According to r²SCAN, Sr2PtCuGa4 (space group Amm2) has a real relative permittivity (n² − k²) at 633 nm of -6.5 and an ε2 at 633 nm of 12.